DFT results

Compound  Space group  Case  Functional  Distance between the Al-Sb neighbours that the load stretches most (at 12.5% tensile strain) [Å]  Distance between the Al-Sb neighbours that the load stretches most (at 15% tensile strain) [Å]  Distance between the Al-Sb neighbours that the load stretches most (at 17.5% tensile strain) [Å]  Distance between the Al-Sb neighbours that the load stretches most (at 20% tensile strain) [Å]  Distance between the Al-Sb neighbours that the load stretches most (at 22.5% tensile strain) [Å]  Distance between the Al-Sb neighbours that the load stretches most (at 25% tensile strain) [Å]
aluminum antimonide (AlSb)  No. 216  under [110] uniaxial tensile stress  r2SCAN  2.801  2.831  2.861  2.892  2.918  2.941